Simulation summary

| crystal | space group | case | functional | remark | result |
|---|---|---|---|---|---|
| 4H-carborundum | P63mc | complex of a C-on-Si antisite and Cl substituting for C (C(Si)–Cl(C)), 4H polytype, charge +3, on the Si site with 4 C at 1.88 to 1.89 Å and the C site with 4 Si at 1.88 to 1.90 Å, atom: Cl with 3 Si at 2.22 to 2.23 Å and 1 C at 2.49 Å, part of the defect | r2SCAN ΔSCF | such values missed their lab check, which had only other elements | Cl 2p core-level binding energy shift relative to substitutional Cl on the C site in charge state +3 -0.46 eV; initial-state contribution to the Cl 2p core-level shift relative to substitutional Cl on the C site in charge state +3 -0.57 eV; final-state screening term in ΔEB(Cl 2p) relative to Cl_C(q = +3) 0.11 eV |
| cuprite (red copper oxide) | - | complex of Cl substituting for O and the Cu vacancy (Cl(O)–V(Cu)), charge 0, atom: Cl with 3 Cu at 2.15 Å, part of the defect | r2SCAN ΔSCF | such values missed their lab check, which had only other elements | Cl 2p core-level binding energy shift relative to substitutional Cl on the O site in charge state +1 -1.56 eV; initial-state contribution to the Cl 2p core-level shift relative to substitutional Cl on the O site in charge state +1 -1.58 eV; final-state screening term in ΔEB(Cl 2p) relative to Cl_O(q = +1) 0.02 eV |
| m-zirconium(IV) oxide | - | complex of Cl substituting for O and Sr substituting for Zr (Cl(O)–Sr(Zr)), charge -1, on the O site with 3 Zr at 2.05 to 2.16 Å, atom: Cl with 4 Zr at 2.45 to 3.27 Å, 9 O at 2.60 to 3.02 Å and 1 Sr at 2.75 Å, part of the defect | PBEsol ΔSCF on r2SCAN geometries | such values missed their lab check, which had only other elements | Cl 2p core-level binding energy shift relative to substitutional Cl on the O site in charge state +1 -0.55 eV |
| gallium monophosphide | - | Cl substituting for P (Cl(P)), charge 0, atom: Cl with 4 Ga at 2.37 to 2.90 Å, part of the defect | HSE06 ΔSCF on r2SCAN geometries | such values missed their lab check, which had only other elements; one k-point can split like atoms by about 0.3 eV | Cl 2p core-level binding energy shift relative to substitutional Cl on the P site in charge state +2 -1.27 eV |